According to B2GP-PLYP-D3(BJ)//ωB97X-D3(BJ), the gas-phase ion-pair formation e⁻ + InH2(SiMe3) → InH2⁻ + SiMe3⁺ + e⁻ (remark: not checked against measurements) has a thermodynamic threshold energy at 0 K of 7.55 eV.
At the PBE0-D3(BJ)//ωB97X-D3(BJ) level, the gas-phase dissociative ionization e⁻ + ZnEt(NiPr2) → ZnEt + NiPr2⁺ (rearranged) + 2 e⁻ (remark: not checked against measurements) shows a thermodynamic threshold energy at 0 K of 8.06 eV.
At the r2SCAN-D4//ωB97X-D3(BJ) level, O⁺ fragment ion production via e⁻ + ZrOBr → ZrBr + O⁺ + 2e⁻ in the gas phase (remark: not checked against measurements; a ground state's spin is unsure) shows a thermodynamic threshold energy at 0 K of 21.51 eV.
At the PBE0-D3(BJ)//ωB97X-D3(BJ) level, the gas-phase dissociative ionization e⁻ + MeNH2 → CH3 + NH2⁺ + 2 e⁻ (parent molecule: methylamine) shows a thermodynamic threshold energy at 0 K of 14.59 eV.